Simulation summary

low-density amorphous InGaZnO4 (4.75 g/cm³), mean spectrum of 8 random O atoms, defect-free, melt-quenched sample 1, broadened by 1 eV, energy scale aligned to the experimental peak of ZnO
functional: LAK with a full core hole on r2SCAN geometries
remark: such values missed their lab check; a learned potential made the glass
O K-edge absorption onset at a cross section of 0.25 Mb: 531.54 eV
centroid energy of the O K-edge absorption spectrum between 528 and 548 eV: 538.45 eV
photon energy hν of the single maximum in the O K-edge photoabsorption cross-section: 534.3 eV